Calculated properties

When F-43m InSb(110) on I-42d ZnSnSb2(110) is calculated with r²SCAN+rVV10 with HSE06 band edges, the valence band discontinuity ΔEv (positive if higher in InSb) is -0.0464 eV and the conduction band discontinuity ΔEc (positive if higher in InSb) is -0.320 eV.
We ran r²SCAN+rVV10 with HSE06 band edges on ZrO₂(110) (Fm3̄m) grown on CdTe(110) (F4̄3m) and found that its valence band discontinuity ΔEv (positive if higher in ZrO₂) is -2.73 eV and its conduction band discontinuity ΔEc (positive if higher in ZrO₂) is 0.976 eV.